Computed values

Compound & Symmetry & Case & Method & Ionization potential [eV] \\
\hline
InAlPAs (11-20) & #156 & film 4.1 angstroms in thickness & HSE06@PBE & 6.03 \\